{"compound": "CaAu2Al", "space_group": "R-3m", "system": "Sr incorporated on the Ca sublattice, 1 in 8", "method": "r2SCAN meta-GGA", "substitution energy [eV]": 0.02}